Simulation summary

optPBE-vdW gives magnesium molybdate (space group No. 63) a softest optical mode frequency at q = 0 (negative if unstable) of 112.4 cm⁻¹.

PBEsol gives Ti₆CN₅ (space group No. 162) a softest optical mode frequency at q = 0 (negative if unstable) of 244.2 cm⁻¹, a phonon-limited in-plane resistivity ρ_ab at 300 K of 28.99 μΩ·cm, a c-axis resistivity due to electron-phonon scattering at 300 K of 16.15 μΩ·cm, a λ of 0.432 and an electron mean free path λ (300 K) of 7.074 nm.

r2SCAN predicts that AuAgIn₃Sn (space group No. 25) has a softest optical mode frequency at q = 0 (negative if unstable) of 48.23 cm⁻¹.

PBEsol predicts that LaIn₂BiTe₄ (space group No. 10) ((001)-plane biaxial strain: +1.2%) has a softest optical mode frequency at q = 0 (negative if unstable) of 22.02 cm⁻¹.

PET-OMat-S (machine-learned potential) gives NaInS2 (space group P3m1) a softest optical mode frequency at q = 0 (negative if unstable) of 83.76 cm⁻¹.

PBEsol predicts that Ru₂CuAl₃ (space group No. 123) has a softest optical mode frequency at q = 0 (negative if unstable) of 118.1 cm⁻¹, a phonon-limited in-plane resistivity ρ_ab at 300 K of 7.281 μΩ·cm, a c-axis resistivity due to electron-phonon scattering at 300 K of 13.01 μΩ·cm and an electron mean free path λ (300 K) of 16.23 nm.

r2SCAN+D3(BJ) predicts that boron sulfide (space group No. 36) has a softest optical mode frequency at q = 0 (negative if unstable) of 163.9 cm⁻¹, a mean clamped-ion dielectric constant of 6.781 and a directionally averaged long-wavelength refractive index of 2.604.

r2SCAN gives Li₂TiN₂ (space group No. 164) (ε = +2.4% along [1-100], all other strain components zero) a softest optical mode frequency at q = 0 (negative if unstable) of -54.42 cm⁻¹, a mean clamped-ion dielectric constant of 8.892 and a directionally averaged long-wavelength refractive index of 2.982.

rVV10 gives zirconium molybdate (space group No. 12) a softest optical mode frequency at q = 0 (negative if unstable) of 66.31 cm⁻¹.

MACE-MPA-0 (machine-learned potential) predicts that Au₃Cu₅ (space group No. 65) has a softest optical mode frequency at q = 0 (negative if unstable) of 58.20 cm⁻¹.

HSE06 gives B8 aluminum arsenide (uniaxially strained by -1% along [0001]) a softest optical mode frequency at q = 0 (negative if unstable) of 169.2 cm⁻¹.

PBEsol predicts that Mo₆B₃C (space group No. 38) has a softest optical mode frequency at q = 0 (negative if unstable) of 127.7 cm⁻¹.